Simulation summary

Calculations on the reaction O-H* + Hf(OtBu)4 → O-Hf(OtBu)3* + tBuOH (Hf(OtBu)4 = tetrakis(tert-butoxo)hafnium) on hydroxylated m-ZrO2(-111) with 4.5 × 10¹⁴ bridging OH/cm² (in-plane cell area 1.33 nm², pressure of the gas 10 Pa) with transition-state theory on ωB97M-V//r2SCAN+rVV10 (remark: r2SCAN+rVV10 missed its lab check on sticking probabilities; includes a rearrangement of the surface) yield an activation energy of the reaction from the adsorbed state, from the local Arrhenius slope at 250 °C of 0.58 eV and a log10(k/s⁻¹) from the adsorbed state at 250 °C of 7.9.

Calculations on SiClOCH(CH2N(CH3)2)(CH3) adsorbed on a nickel/silicon-terminated NiSi(111) slab with rev-vdW-DF2 yield a q_Bader(ads) of -0.17 e, an adsorption-induced work function shift Δφ for a surface area of 1.16 nm² per adsorbate of -0.91 eV and a highest harmonic wavenumber of the adsorbate of 3050 cm-1.

With RPBE + defect scattering theory, we obtain for a vanadium self-interstitial in VSi2 (P6_222, #180) (remark: not checked against measurements; only the initial slope, as a whole at.% may add far less; a host atom left its site as it relaxed) an average residual resistivity per at.% over crystal directions, dilute limit of 71.8 μΩ cm per at.%.

Calculations on a Pca2_1 Hf0.5Zr0.5O2 (001) slab in vacuum (3 cation layers) (spontaneous polarization along c, Hf/Zr/Hf/Zr plane sequence, 2 H2O/26 Å² adsorbed on each face, 1 H⁺/26 Å² shifted from the + face to the − face) with HSE06 on r2SCAN+rVV10 geometries (remark: this method missed its lab check; sensitive to the arrangement of H; the k-mesh can miss a band edge) yield an ionization energy from the bulk VBM at the positive polar surface of 6.90 eV and a bulk-based ionization potential (IP) of the negative polar face of 6.39 eV.

With HSE06-D3(BJ)//r2SCAN+rVV10, we obtain for the reaction O-H* + MoCp2H2 → O-MoH2(C5H5)* + CpH (MoCp2H2 = bis(cyclopentadienyl)dihydridomolybdenum) at a full inhibitor layer of acetic acid (bound by AcOH + OH* → C2H3O2* + H2O; 5.4 per nm²), less one molecule per cell, on a-Al2O3 with an OH site density of 7.2 sites/nm² (A = 1.11 nm² per cell) (remark: not checked against measurements; a higher saddle may lie on the way; an unconfirmed saddle; one patch of a glass that a learned potential made; the reference layer relaxed to a lower form; the slab has a lower form) a ΔE‡ relative to the separated reactants of 3.43 eV, an activation energy from the adsorbed state of 4.29 eV and a ΔETS, inhibited minus uninhibited surface, each at its best site of 2.78 eV.

Calculations on the etch step (*Si)GeI3 + H(g) → *Si• + GeHI3(g) (H• breaking the last Ge-Si back bond, from the Ge side) on Si(111) covered by 1 ML H (one per top Si atom) (surface area of 1.15 nm² per cell) with transition-state theory on HSE06-D3(BJ)//r2SCAN+rVV10 with a ωB97M-V cluster correction (remark: r2SCAN+rVV10 missed its lab check on barriers; semilocal DFT tends to lower or remove radicals' barriers) yield a log10 of the gas-surface reaction rate per open site in s⁻¹ at 1 Torr and 25 °C, gas phase as the initial state of -1.6, a log10 of the gas-surface reaction rate per open site in s⁻¹ at 1 Torr and 250 °C, gas phase as the initial state of 1.4 and a log10 of the gas-surface reaction rate per open site in s⁻¹ at 1 Torr and 600 °C, gas phase as the initial state of 3.0.

With RPBE ΔSCF on r2SCAN+rVV10 geometries, we obtain for an O atom (bonded to C, and to Cu of the surface; accepting an H bond from O) of intact adsorbed acetylacetone (enol) on clean Cu(111) (surface coverage 1.14 nm⁻²) (remark: its lab check passed, but had no case like this) an O 1s binding energy (referenced to the Fermi level, calibrated to one measured line) of 531.24 eV.

Calculations on the gas-phase dissociative ionization e⁻ + GeMe2(NH2)2 → GeMe(NH2)2 + CH3⁺ + 2 e⁻ with ωB97M-V//ωB97X-D3(BJ) (remark: not checked against measurements) yield a thermodynamic threshold (T = 0 K) of 13.07 eV.